Calculated properties

[B3LYP] MgLi2SiS4 (C2): onset energy of strong light absorption (abs. coeff. 10/μm) = 5.757 eV, power reflection coefficient at 589 nm = 12.31 %, refractive index at 589 nm = 2.081, optical constant k at λ = 589 nm = 0.000, refractive index at 193 nm = 3.091, optical constant k at λ = 193 nm = 0.512
[optPBE-vdW] Ca3SnF2 (Cmcm), at 1 GPa: onset energy of strong light absorption (abs. coeff. 10/μm) = 1.423 eV, power reflection coefficient at 589 nm = 42.61 %, refractive index at 589 nm = 2.811, optical constant k at λ = 589 nm = 2.252, refractive index at 193 nm = 0.684, optical constant k at λ = 193 nm = 1.188
[hybrid DFT (HSE06)] CsGaSe2 (Immm), at 8 GPa: onset energy of strong light absorption (abs. coeff. 10/μm) = 3.906 eV, power reflection coefficient at 589 nm = 17.21 %, refractive index at 589 nm = 2.418, optical constant k at λ = 589 nm = 0.000, refractive index at 193 nm = 2.775, optical constant k at λ = 193 nm = 1.742
[DFT (PBEsol)] Pb4GeS5 (I4), -0.8% biaxial strain in the (001) plane: onset energy of strong light absorption (abs. coeff. 10/μm) = 1.253 eV, power reflection coefficient at 589 nm = 49.83 %, refractive index at 589 nm = 5.107, optical constant k at λ = 589 nm = 1.850, refractive index at 193 nm = 1.047, optical constant k at λ = 193 nm = 1.784
[DFT (r2SCAN)] Lu2NbVO8 (C2), at 3 GPa: onset energy of strong light absorption (abs. coeff. 10/μm) = 3.439 eV, power reflection coefficient at 589 nm = 17.47 %, refractive index at 589 nm = 2.437, optical constant k at λ = 589 nm = 0.000, refractive index at 193 nm = 2.316, optical constant k at λ = 193 nm = 1.075
[DFT (PBEsol)] SrBi2PbO6 (R3): onset energy of strong light absorption (abs. coeff. 10/μm) = 1.991 eV, power reflection coefficient at 589 nm = 24.13 %, refractive index at 589 nm = 2.841, optical constant k at λ = 589 nm = 0.472, refractive index at 193 nm = 1.688, optical constant k at λ = 193 nm = 1.583
[hybrid DFT (HSE06)] Li2TlCl5 (I4mm): onset energy of strong light absorption (abs. coeff. 10/μm) = 4.350 eV, power reflection coefficient at 589 nm = 4.709 %, refractive index at 589 nm = 1.554, optical constant k at λ = 589 nm = 0.000, refractive index at 193 nm = 1.610, optical constant k at λ = 193 nm = 0.395
[r²SCAN0] Al2B6N5P3 (P3m1), -2% uniaxial strain along [1-100]: onset energy of strong light absorption (abs. coeff. 10/μm) = 5.038 eV, power reflection coefficient at 589 nm = 17.87 %, refractive index at 589 nm = 2.465, optical constant k at λ = 589 nm = 0.000, refractive index at 193 nm = 3.092, optical constant k at λ = 193 nm = 0.521
[HLE17] LaTaN2O (Fmmm), started as C2/m: onset energy of strong light absorption (abs. coeff. 10/μm) = 1.477 eV, power reflection coefficient at 589 nm = 37.91 %, refractive index at 589 nm = 3.626, optical constant k at λ = 589 nm = 1.401, refractive index at 193 nm = 2.289, optical constant k at λ = 193 nm = 0.929
[DFT (r2SCAN)] MgSb4O8 (P-1): onset energy of strong light absorption (abs. coeff. 10/μm) = 2.616 eV, power reflection coefficient at 589 nm = 21.04 %, refractive index at 589 nm = 2.695, optical constant k at λ = 589 nm = 0.004, refractive index at 193 nm = 1.817, optical constant k at λ = 193 nm = 1.413
[TM] GeTiO3 (Pm-3m): onset energy of strong light absorption (abs. coeff. 10/μm) = 2.821 eV, power reflection coefficient at 589 nm = 32.38 %, refractive index at 589 nm = 3.640, optical constant k at λ = 589 nm = 0.049, refractive index at 193 nm = 1.365, optical constant k at λ = 193 nm = 2.238
[DFT (PBEsol)] CsMgBiCl6 (P312), at 3 GPa: onset energy of strong light absorption (abs. coeff. 10/μm) = 3.994 eV, power reflection coefficient at 589 nm = 12.44 %, refractive index at 589 nm = 2.090, optical constant k at λ = 589 nm = 0.000, refractive index at 193 nm = 1.478, optical constant k at λ = 193 nm = 0.677
[PBEsol0] BeCd3TeS3 (Amm2), on the lattice of BeHg3TeS3: onset energy of strong light absorption (abs. coeff. 10/μm) = 3.948 eV, power reflection coefficient at 589 nm = 17.23 %, refractive index at 589 nm = 2.420, optical constant k at λ = 589 nm = 0.000, refractive index at 193 nm = 2.629, optical constant k at λ = 193 nm = 1.356
[r²SCAN+rVV10] AgBC4N4 (P-43m), -0.8% biaxial strain in the (001) plane: onset energy of strong light absorption (abs. coeff. 10/μm) = 4.661 eV, power reflection coefficient at 589 nm = 6.212 %, refractive index at 589 nm = 1.664, optical constant k at λ = 589 nm = 0.000, refractive index at 193 nm = 1.608, optical constant k at λ = 193 nm = 0.007
[DFT (PBEsol)] Li2SiSe3 (Cmc21): onset energy of strong light absorption (abs. coeff. 10/μm) = 2.903 eV, power reflection coefficient at 589 nm = 21.40 %, refractive index at 589 nm = 2.721, optical constant k at λ = 589 nm = 0.000, refractive index at 193 nm = 2.189, optical constant k at λ = 193 nm = 1.849
[hybrid DFT (HSE06)] Ga3Al5PAs7 (Pm): onset energy of strong light absorption (abs. coeff. 10/μm) = 3.113 eV, power reflection coefficient at 589 nm = 27.89 %, refractive index at 589 nm = 3.238, optical constant k at λ = 589 nm = 0.015, refractive index at 193 nm = 1.934, optical constant k at λ = 193 nm = 2.982
[hybrid DFT (HSE06)] Y4C3 (I-43d), at 1.5 GPa: onset energy of strong light absorption (abs. coeff. 10/μm) = 1.913 eV, power reflection coefficient at 589 nm = 40.32 %, refractive index at 589 nm = 4.343, optical constant k at λ = 589 nm = 0.749, refractive index at 193 nm = 1.971, optical constant k at λ = 193 nm = 1.697
[hybrid DFT (HSE06)] KAlSe2 (I4/mcm), +1.2% biaxial strain in the (001) plane: onset energy of strong light absorption (abs. coeff. 10/μm) = 4.775 eV, power reflection coefficient at 589 nm = 13.77 %, refractive index at 589 nm = 2.180, optical constant k at λ = 589 nm = 0.000, refractive index at 193 nm = 2.597, optical constant k at λ = 193 nm = 1.565
[DFT (r2SCAN)] Li8SnGeO8 (Amm2), +1.5% shear strain between [010] and [001]: onset energy of strong light absorption (abs. coeff. 10/μm) = 4.602 eV, power reflection coefficient at 589 nm = 7.712 %, refractive index at 589 nm = 1.769, optical constant k at λ = 589 nm = 0.000, refractive index at 193 nm = 1.905, optical constant k at λ = 193 nm = 0.315
[hybrid DFT (HSE06)] Ag2HgSnS2Se2 (Fmm2): onset energy of strong light absorption (abs. coeff. 10/μm) = 1.968 eV, power reflection coefficient at 589 nm = 27.08 %, refractive index at 589 nm = 3.043, refractive index at 193 nm = 2.281, optical constant k at λ = 193 nm = 1.359
[r²SCAN+D3(BJ)] SrCaBi4O8 (Cm): onset energy of strong light absorption (abs. coeff. 10/μm) = 3.466 eV, power reflection coefficient at 589 nm = 16.36 %, refractive index at 589 nm = 2.358, optical constant k at λ = 589 nm = 0.000, refractive index at 193 nm = 1.985, optical constant k at λ = 193 nm = 1.241
[mBEEF] Al2SiO5 (Pnnm): onset energy of strong light absorption (abs. coeff. 10/μm) = 8.105 eV, power reflection coefficient at 589 nm = 5.444 %, refractive index at 589 nm = 1.609, optical constant k at λ = 589 nm = 0.000, refractive index at 193 nm = 1.782, optical constant k at λ = 193 nm = 0.026 [expt.: refractive index = 1.64 (andalusite, approximate average index)]
[hybrid DFT (HSE06)] Al4As3Sb (I-42m): onset energy of strong light absorption (abs. coeff. 10/μm) = 3.157 eV, power reflection coefficient at 589 nm = 27.10 %, refractive index at 589 nm = 3.170, optical constant k at λ = 589 nm = 0.068, refractive index at 193 nm = 1.553, optical constant k at λ = 193 nm = 2.818
[hybrid DFT (HSE06)] MoSbF6 (R-3), on the lattice of MoBiF6: onset energy of strong light absorption (abs. coeff. 10/μm) = 5.695 eV, power reflection coefficient at 589 nm = 6.727 %, refractive index at 589 nm = 1.700, optical constant k at λ = 589 nm = 0.000, refractive index at 193 nm = 1.925, optical constant k at λ = 193 nm = 0.998